Calculated properties

1. SnInS2Br (P2_1/m): MS0 harmonic mean of the directional hole effective masses 1.687 m_0
2. CrClBr2 (C2/m): r2SCAN+rVV10 (remark: doubtful) harmonic mean of the directional hole effective masses 2.287 m_0
3. calcium zirconate (CaZrO3) (Cmcm): LDA harmonic mean of the directional hole effective masses 0.950 m_0
4. NaLiMgTe2 (Cm): mBJ harmonic mean of the directional hole effective masses 0.852 m_0
5. Ag4Zn4Al3GaTe12 (P1): HSE (remark: doubtful) harmonic mean of the directional hole effective masses 0.615 m_0
6. HgPtCl6 (C2/m): vdW-DF2 harmonic mean of the directional hole effective masses 1.847 m_0
7. barium yttrium oxide (BaY2O4) (Fd-3m): mBJ harmonic mean of the directional hole effective masses 1.696 m_0
8. ordered In0.5Ga0.5S (P6_3mc): vdW-DF-cx harmonic mean of the directional hole effective masses 0.341 m_0
9. SrMg2F6 (P-31m): r²SCAN harmonic mean of the directional hole effective masses 5.736 m_0
10. AgNCS (P21/m): vdW-DF2 (remark: doubtful) harmonic mean of the directional hole effective masses 0.953 m_0
11. SrBi2ZrO6 (R3): GGA-PBEsol (remark: doubtful: two programs disagree under PBEsol) harmonic mean of the directional hole effective masses 2.488 m_0, Voigt–Reuss–Hill shear modulus 22.24 GPa, Hill-averaged Young's modulus 61.77 GPa, Poisson's ratio (Voigt–Reuss–Hill average) 0.389, longitudinal sound speed in the polycrystalline material 4.064 km s⁻¹, isotropic aggregate V_S 1.733 km s⁻¹
12. AgZnPS4 (I-4): LMBJ (remark: doubtful) harmonic mean of the directional hole effective masses 1.068 m_0
13. VMnAl2 (F-43m): r2SCAN+rVV10 harmonic mean of the directional hole effective masses 0.510 m_0
14. CsI2F (P4/mmm): mTASK harmonic mean of the directional hole effective masses 1.557 m_0
15. Hf3Zr2S4Se6 (Cm), 2D sheet, 2 layers: r2SCAN+D3(BJ)+SOC harmonic mean of the directional hole effective masses 0.207 m_0
16. AuCuSeS3 (P2_1/m): r2SCAN+rVV10 harmonic mean of the directional hole effective masses 1.092 m_0
17. BiInTeS2 (Pm): rVV10 harmonic mean of the directional hole effective masses 0.450 m_0, Voigt–Reuss–Hill shear modulus 13.74 GPa, Hill-averaged Young's modulus 36.26 GPa, highest Γ-point phonon frequency of the simulation cell 247.4 cm^-1, ΔE_mix vs. R3m BiInS3 and R3m BiInTe3 46.82 meV/atom, Poisson's ratio (Voigt–Reuss–Hill average) 0.320
18. Li3Ba3SbBi2 (P-62m): GGA-PBEsol harmonic mean of the directional hole effective masses 0.157 m_0, Voigt–Reuss–Hill shear modulus 17.56 GPa, Hill-averaged Young's modulus 43.97 GPa, c11 42.22 GPa, c12 18.56 GPa, c13 21.96 GPa
19. Rb4I7Cl (Amm2): r2SCAN+rVV10 (remark: doubtful) harmonic mean of the directional hole effective masses 0.865 m_0
20. ordered Sn0.5Ge0.5Se (P2_1/c), 2D sheet, 1 layer: r2SCAN+rVV10 harmonic mean of the directional hole effective masses 0.242 m_0
21. Cu2AlGaO4 (Imm2): r²SCAN (remark: doubtful: two programs disagree under PBEsol) harmonic mean of the directional hole effective masses 4.181 m_0
22. Cd3HgGe2Te8 (C2): HSE harmonic mean of the directional hole effective masses 0.295 m_0, ΔE_mix vs. I-42m Hg2GeTe4 and I-42m Cd2GeTe4 0.533 meV/atom
23. BaMgS2O8 (R-3): v2-sregTM harmonic mean of the directional hole effective masses 2.790 m_0
24. Ag4Cl2IBr (I-4): GGA-PBEsol harmonic mean of the directional hole effective masses 0.550 m_0, Voigt–Reuss–Hill shear modulus 3.80 GPa, Hill-averaged Young's modulus 11.02 GPa, highest Γ-point phonon frequency of the simulation cell 193.6 cm^-1, ΔE_mix vs. I-42d Ag2ClBr and I-42d Ag2ClI -0.151 meV/atom, Poisson's ratio (Voigt–Reuss–Hill average) 0.450